{"formula": "monoclinic Cs4IrO4", "sg": "C2/m, monoclinic", "xc": "DFT-LDA", "remark": "doubtful: it includes the strain energy of another functional's geometry", "E_f [eV per atom]": -1.60}
{"formula": "monoclinic Ag4Cu", "sg": "C2/m, monoclinic", "case": "N_i⁰ defect, 30-atom simulation cell", "xc": "DFT-LDA", "near-Fermi-level density of states (DOS, window half-width ≈ 0.4 eV) [states/eV per atom]": 0.269}
{"formula": "Hf3Zr3C2N4", "sg": "P3m1", "case": "neutral Zr vacancy (site 3 of 3), 36-atom cell, from the pure elements", "xc": "PET-OMAD-S (machine-learned potential)", "E_form [eV]": 5.37}
{"formula": "cubic LiZrPtGa", "sg": "F-43m, cubic", "case": "Ga_Zr⁰ defect, 32-atom simulation cell", "xc": "r2SCAN meta-GGA", "average outward displacement of the defect's nearest neighbors [Å]": -0.148, "maximum change in position of a host atom [Å]": 0.256}
{"formula": "YWO4", "sg": "Cmmm", "case": "(010) surface, 10.3 Å film", "xc": "DFT (PBEsol)", "near-Fermi-level density of states (DOS, window half-width ≈ 0.2 eV) [states/eV per atom]": 0.507}
{"formula": "cubic TiMnPtAl(110) slab", "sg": "F-43m, cubic", "case": "4.2 Å slab", "xc": "PBEsol+SOC", "remark": "doubtful", "maximum spin magnetic moment on a single atom [μ_B]": 3.014, "magnitude of the largest atomic orbital magnetic moment [μ_B]": 0.032}
{"formula": "tetragonal RhGa4(110) slab", "sg": "P-421c, tetragonal", "case": "10.5 Å slab", "xc": "r2SCAN meta-GGA", "remark": "doubtful: the cells may differ in a second way, such as a distortion that only some of them made, so their differences needn't come from the stated change", "surface energy γ [J/m^2]": 0.72}
{"formula": "TiAgIn", "sg": "P63/mmc", "case": "(11-20) surface, 7.0 Å film", "xc": "HSE12s", "work function φ [eV]": 4.53}
{"formula": "cubic CaCu7O12", "sg": "Im-3, cubic", "case": "Vac_Cu⁰ defect (6-fold site), 40-atom simulation cell", "xc": "r2SCAN meta-GGA", "near-Fermi-level density of states (DOS, window half-width ≈ 0.4 eV) [states/eV per atom]": 0.548}
{"formula": "orthorhombic ScInN2(010) slab", "sg": "Pmc21, orthorhombic", "case": "12.2 Å slab", "xc": "HSE06 hybrid DFT", "calculated electronic band gap [eV]": 2.17}
{"formula": "cubic ZrNi4Ga", "sg": "F-43m, cubic", "case": "Pb_Ga defect, 1-in-4 replacement", "xc": "r2SCAN meta-GGA", "near-Fermi-level density of states (DOS, window half-width ≈ 0.4 eV) [states/eV per atom]": 0.813}
{"formula": "hexagonal Sc2S", "sg": "P63mc, hexagonal", "case": "N_i⁰ defect, 24-atom simulation cell", "xc": "r2SCAN meta-GGA", "near-Fermi-level density of states (DOS, window half-width ≈ 0.4 eV) [states/eV per atom]": 0.744}